LaNbGe3 (P6_3/mmc) was studied in r²SCAN+rVV10, where its ρ equals 7.25 g/cm3, its energy relative to competing phases equals -26 meV/atom, its E_coh equals 5.33 eV per atom and its total DOS at the Fermi energy equals 0.51 per eV per atom.